DFT results

* substitutional Ag on the Nb site in amorphous NbN, mean over sites: DFT (r2SCAN) (remark: not checked against measurements; a learned potential made the glass; only 1 site gave a value; sites were chosen for an easy hop of the host's atom) barrier to hop into a neighbouring Nb vacancy 0.99 eV, activation energy of the vacancy hop relative to Nb's own (barrier difference less binding) -0.09 eV